DFT results

Task: estimate the DFT-HSE06 result for Mg₂CrV₃O₈ [R3̄].
Answer: calculated minimum direct band gap 2.95 eV

Q: What does DFT-HSE06 give for TiIrBi [F-43m]?
A: The calculated minimum direct band gap is 1.31 eV, the calculated E_gap with SO coupling is 1.25 eV and the calculated SOC-corrected minimum direct gap is 1.25 eV.

Q: What does DFT-HSE06 give for C₁₈H₁₇F₃N₂ [P1̄]?
A: The calculated minimum direct band gap is 3.74 eV and the calculated E_gap with SO coupling is 3.71 eV.

Task: estimate the DFT-HSE06 result for Ca₃MnBr₈ [R3̄m].
Answer: calculated minimum direct band gap 4.76 eV

Q: What does DFT-HSE06 give for Rb₅ErHfMo₆O₂₄ [R3̄c] (remark: 4f levels left out)?
A: The calculated minimum direct band gap is 5.35 eV.

Task: estimate the DFT-HSE06 result for KP₄N₇ [Pmn2₁].
Answer: calculated minimum direct band gap 5.65 eV and calculated E_gap with SO coupling 5.65 eV

Task: estimate the DFT-HSE06 result for Rb2CuGeCl5 [Cmc21].
Answer: calculated minimum direct band gap 2.86 eV and calculated E_gap with SO coupling 2.77 eV

Task: estimate the DFT-HSE06 result for Ca₂CuF₆ [P4₂/mnm].
Answer: calculated minimum direct band gap 4.48 eV

Q: What does DFT-HSE06 give for CH₂O₂·HF [Pnma]?
A: The calculated minimum direct band gap is 7.65 eV and the calculated E_gap with SO coupling is 7.53 eV.

Q: What does DFT-HSE06 give for Na₂LiInP₂ [Ibam]?
A: The calculated minimum direct band gap is 1.81 eV and the calculated E_gap with SO coupling is 1.79 eV.

Q: What does r2SCAN+rVV10 give for C₁₈H₁₆B₂F₈N₄ [P1̄]?
A: The calculated minimum direct band gap is 2.26 eV.

Task: estimate the DFT-HSE06 result for Na2LiGdI6 [C2].
Answer: calculated minimum direct band gap 4.04 eV and calculated E_gap with SO coupling 3.46 eV

Q: What does DFT-HSE06 give for Bi₂WO₆ [Cmc2₁]?
A: The calculated minimum direct band gap is 3.71 eV, the calculated E_gap with SO coupling is 3.47 eV and the calculated SOC-corrected minimum direct gap is 3.60 eV.

Q: What does DFT-HSE06 give for Sr₅Al₂Sb₆ [Pnma]?
A: The calculated minimum direct band gap is 1.30 eV, the calculated E_gap with SO coupling is 1.20 eV and the calculated SOC-corrected minimum direct gap is 1.22 eV.

Task: estimate the DFT-HSE06 result for B-type Tb₂Si₂O₇ (remark: 4f levels left out).
Answer: calculated minimum direct band gap 6.59 eV

Q: What does DFT-HSE06 give for Na2LiNpI6 [R3]?
A: The calculated minimum direct band gap is 3.52 eV.

Q: What does r2SCAN+rVV10 give for ordered CsI₀.₆Br₀.₄ [C2/m]?
A: The calculated minimum direct band gap is 4.39 eV and the calculated E_gap with SO coupling is 4.09 eV.

In the lab, CsCuCl3 (hexagonal, P6122) shows an optical gap of 2.2 eV (film, 298 K, direct, UV-Vis Tauc plot).
Task: estimate the DFT-HSE06 result for CsCuCl3 [P6122].
Answer: calculated minimum direct band gap 2.77 eV

Task: estimate the DFT-HSE06 result for C₁₁H₁₈F₃NO₃ [P2₁/m].
Answer: calculated minimum direct band gap 5.54 eV and calculated E_gap with SO coupling 5.54 eV

Q: What does DFT-r2SCAN give for BaMg₂(PO₄)₂ [P3̄]?
A: The calculated minimum direct band gap is 5.49 eV.

Task: estimate the DFT-HSE06 result for TlBa₂O₃Br [P4/nmm].
Answer: calculated minimum direct band gap 2.18 eV, calculated E_gap with SO coupling 0.99 eV and calculated SOC-corrected minimum direct gap 2.15 eV

Q: What does DFT-HSE06 give for Ni(NO₃)₂ [Pa3̄]?
A: The calculated minimum direct band gap is 5.31 eV.

Q: What does DFT-HSE06 give for BaSrYSbO6 [P222]?
A: The calculated minimum direct band gap is 5.61 eV, the calculated E_gap with SO coupling is 5.61 eV and the calculated SOC-corrected minimum direct gap is 5.61 eV.

Q: What does DFT-HSE06 give for Tb(SO₄)F·H₂O [P2₁/c] (remark: 4f levels left out)?
A: The calculated minimum direct band gap is 8.06 eV.

Q: What does DFT-HSE06 give for KPrGeSe₄ [P2₁] (remark: 4f levels left out)?
A: The calculated minimum direct band gap is 2.57 eV.

Task: estimate the r2SCAN+rVV10 result for KYGeS3 [P21/m].
Answer: calculated minimum direct band gap 1.45 eV

Q: What does DFT-HSE06 give for Ag₃Mg₂RuO₆ [C2/m]?
A: The calculated minimum direct band gap is 1.93 eV.

Task: estimate the DFT-HSE06 result for Cs₂CN₂ [Immm].
Answer: calculated minimum direct band gap 3.41 eV and calculated E_gap with SO coupling 3.41 eV

Q: What does DFT-HSE06 give for InGeTe₃ [R3̄]?
A: The calculated minimum direct band gap is 1.28 eV, the calculated E_gap with SO coupling is 0.95 eV and the calculated SOC-corrected minimum direct gap is 1.00 eV.

Q: What does DFT-r2SCAN give for KLiRuF₆ [P312]?
A: The calculated minimum direct band gap is 0.69 eV.

Task: estimate the DFT-HSE06 result for Mn3(PO4)2 [P21/c].
Answer: calculated minimum direct band gap 4.64 eV

Q: What does DFT-HSE06 give for Li₂SnF₆ [P4₂/mnm]?
A: The calculated minimum direct band gap is 7.72 eV, the calculated E_gap with SO coupling is 7.72 eV and the calculated SOC-corrected minimum direct gap is 7.72 eV.